crystal  symmetry  case  theory  remark  result
monoclinic CoFe3Te4  P2/m  -  r2SCAN  -  formation energy from the elements 0.03 eV/atom
orthorhombic La2ZrO5  Pbam  spin-restricted  r2SCAN  -  density 6.79 g/cm3; cohesive energy Ec 7.16 eV/atom
orthorhombic La3CuO5  Fmm2  spin-restricted  r2SCAN  -  formation energy from the elements -3.12 eV/atom
TlSe-type In0.5Ga0.5Te  -  -  r²SCAN+rVV10  -  formation energy from the elements -0.35 eV/atom
KNaAg2Te2  C2/m  -  r²SCAN+rVV10  -  net magnetic moment μ 0.00 μB/atom
monoclinic ScHf5Nb2Mn11  Pm  -  r2SCAN  the magnetic order is undecided  largest site-resolved magnetic moment 3.20 μ_B; magnetic polarization J 0.08 T; modulus of the electron spin polarization P(EF) 17 %
trigonal Ti2WCo9  P-3m1  (10-11) surface plane  r2SCAN  -  surface energy 2.71 J/m^2
LiSr3MoO6  C2/c  -  r2SCAN  the magnetic order is undecided  largest site-resolved magnetic moment 0.49 μ_B; magnetic polarization J 0.08 T; energy change from FM to the most stable non-FM ordering 0.0 meV per magnetic atom